1. atomic O on the Si-terminated ZrSi2(021) surface, axes c < a < b, 1.6 O atoms/nm², most stable site: rev-vdW-DF2 O height above the topmost atoms of the clean surface 0.36 Å, O–Si nearest-neighbour distance 1.72 Å, O–Zr nearest-neighbour distance 2.24 Å, AIM atomic charge q_O -1.43 e